Simulation summary

spinel Y2CdSe4 | r2SCAN+rVV10 | lattice thermal conductivity along a at 300 K by the Boltzmann equation in r2SCAN 3.61 W/(m K) | lattice thermal conductivity along b at 300 K by the Boltzmann equation in r2SCAN 3.61 W/(m K) | lattice thermal conductivity along c at 300 K by the Boltzmann equation in r2SCAN 3.61 W/(m K) | free path beyond which half of the heat is carried at 300 K by the Boltzmann equation in r2SCAN 96.0 nm | mean lattice thermal conductivity with one isotope of each element at 300 K by the Boltzmann equation in r2SCAN 3.63 W/(m K) | share of the heat-carrying phonons' scattering that is by four-phonon collisions at 300 K by the Boltzmann equation in r2SCAN 13.7 %
delafossite AgCoO2 (R-3m), no spin | r2SCAN | density 7.59 g/cm³ | cohesive energy 4.32 eV/atom
NbSe5 (#63) | rev-vdW-DF2 | formation energy -0.42 eV per atom
MnNi7 (#225) | r2SCAN | largest atomic moment 3.51 μB | magnetisation 1.15 T | size of the spin polarisation at Fermi level 67 % | lead of parallel spins over the best other order 87 meV per magnetic atom
Bi3AsTe6 (#160) | rev-vdW-DF2 | net magnetic moment 0.00 μB per atom
VSBr (#119) | r2SCAN (remark: the magnetic order is undecided) | largest atomic moment 1.73 μB | magnetisation 0.00 T
ZrNbC2 (#166), spin-orbit: if heavy | anisotropic Eliashberg theory in r2SCAN | superconducting temperature by anisotropic Eliashberg theory in r2SCAN, with any correction for spin-orbit coupling 6.8 K
Cu2HgO2 (#96) | r2SCAN | formation energy -0.45 eV per atom
Li3BiS3 (P-31m) | r2SCAN | formation energy -1.08 eV per atom
InAlTe3 (#9) | PBEsol, with the gap widened to HSE06's | electronic permittivity with the gap widened to HSE06's 7.9 | static permittivity with the gap widened to HSE06's 12.1
Co3Al2Si (#123), compare: elements | RPBE | band gap in RPBE 0.00 eV
(112)-oriented Hf3SiO8 surface (#121) | r2SCAN+rVV10 | surface energy 1.90 J/m²
TiSn7O16 (#71), temperature: 300 | PBEsol | lattice thermal conductivity in its best direction at 300 K by the Boltzmann equation in PBEsol 20.62 W/(m K) | mean lattice thermal conductivity with one isotope of each element at 300 K by the Boltzmann equation in PBEsol 19.92 W/(m K) | share of the heat-carrying phonons' scattering that is by four-phonon collisions at 300 K by the Boltzmann equation in PBEsol 5.4 % | free path beyond which half of the heat is carried at 300 K by the Boltzmann equation in PBEsol 63.2 nm | lattice thermal conductivity along a at 300 K by the Boltzmann equation in PBEsol 20.01 W/(m K) | lattice thermal conductivity along b at 300 K by the Boltzmann equation in PBEsol 17.52 W/(m K)
Cs3ReO4 (I-42m) | a learned potential, harmonic, on a structure that the potential relaxed and DFT didn't | lowest optical phonon at Γ (negative if imaginary) by a learned potential 55 cm⁻¹ | highest phonon at Γ without the LO shift by a learned potential 849 cm⁻¹ | lowest phonon among the waves that double the cell (negative if imaginary) by a learned potential -27 cm⁻¹ | most imaginary phonon (negative, or 0 if there is none) by a learned potential -27 cm⁻¹ | top of the phonon spectrum by a learned potential 852 cm⁻¹
orthorhombic CaZrO3 (Pnma) | r2SCAN+rVV10 | largest acousto-optic figure of merit for longitudinal sound 0.36 10⁻¹⁵ s³/kg | largest Brillouin figure n⁷p²/ρv 43.3 10⁻⁹ m² s/kg | change of the mean refractive index with pressure 0.32 10⁻³ per GPa | largest stress-optic coefficient 4.83 per TPa
(001)-oriented Cu2BeSiS4 surface (#121) | r2SCAN | surface energy 0.69 J/m²
BaSbF5 (#57) | r2SCAN+rVV10 | bulk modulus 32 GPa
GdZnGe (P63/mmc) | r2SCAN | volume 20.6 Å³ per atom
Ga3AlN4 (#6) | r2SCAN | lattice thermal conductivity along a at 300 K by the Boltzmann equation in r2SCAN 126.54 W/(m K) | lattice thermal conductivity along b at 300 K by the Boltzmann equation in r2SCAN 164.85 W/(m K) | lattice thermal conductivity along c at 300 K by the Boltzmann equation in r2SCAN 132.27 W/(m K) | free path beyond which half of the heat is carried at 300 K by the Boltzmann equation in r2SCAN 606.0 nm | mean lattice thermal conductivity with one isotope of each element at 300 K by the Boltzmann equation in r2SCAN 152.21 W/(m K) | share of the heat-carrying phonons' scattering that is by four-phonon collisions at 300 K by the Boltzmann equation in r2SCAN 2.8 %
CaTi2SnO6 (#26) | HSE06 | net magnetic moment 0.00 μB per atom
MgZn3Te4 (#121) | r2SCAN | density 5.08 g/cm³ | energy above competing phases 13 meV/atom | cohesive energy 2.58 eV/atom
Mn3MoO6 (#148) | r2SCAN+U | shear modulus 50 GPa | Young's modulus 134 GPa
Ba2Bi2O5 (P21/c) | Boltzmann equation in r2SCAN | share of the lattice thermal conductivity that is tunnelling between modes at 300 K by the Boltzmann equation in r2SCAN 31.84 % | ratio of the lattice thermal conductivity in r2SCAN at 300 K in the best direction to that in the worst 1.58 | lattice thermal conductivity in r2SCAN at 300 K in the worst direction 1.02 W/(m K) | mean width of the phonons, as a share of their frequency, in r2SCAN at 300 K 6.4 % | mean lattice thermal conductivity at 300 K by the Boltzmann equation in r2SCAN 1.30 W/(m K)
(01-12)-oriented Na2HfWO6 surface (#148) | r2SCAN | surface energy 1.18 J/m²
Fe7Co2 (#164) | Meep, on r2SCAN | wire-grid extinction ratio at 248 nm 22.1 dB | wire-grid transmittance at 248 nm 52 %
MgZn4Se5 (#156) | TASK | calculated excess of the least direct gap over the band gap in TASK 0.00 eV
ZnHfN2 (#156), temperature: 300, mass of: Zn, mass: 24.3 | Boltzmann equation in the hybrid HSE06, with Zn's mass set to 24.3 | mean lattice thermal conductivity at 300 K by the Boltzmann equation in HSE06, with one element's mass changed 13.84 W/(m K) | lattice thermal conductivity in its best direction at 300 K by the Boltzmann equation in HSE06, with one element's mass changed 14.18 W/(m K) | lattice thermal conductivity in its worst direction at 300 K by the Boltzmann equation in HSE06, with one element's mass changed 13.67 W/(m K) | ratio of the best direction's lattice thermal conductivity to the worst's at 300 K by the Boltzmann equation in HSE06, with one element's mass changed 1.04 | mean lattice thermal conductivity with one isotope of each element at 300 K by the Boltzmann equation in HSE06, with one element's mass changed 13.93 W/(m K) | mean width of the phonons, as a share of their frequency, at 300 K by the Boltzmann equation in HSE06, with one element's mass changed 2.74 %
Fe8Ir (I4/mmm) | r2SCAN | largest atomic moment 2.88 μB | magnetisation 2.39 T | size of the spin polarisation at Fermi level 53 % | lead of parallel spins over the best other order 262 meV per magnetic atom
Ca2PdPt2 (Immm) | r2SCAN | formation energy -0.92 eV per atom
Mg3WO6 (#148) | r2SCAN+U | volume 10.9 Å³ per atom
(01-12)-oriented Ta5Ga2C3 surface (#166) | r2SCAN | work function 3.89 eV
CaNi6Si4 (#187) | phonons alone in r2SCAN, at 300 K | mean free path of electrons at 300 K in r2SCAN 7.2 nm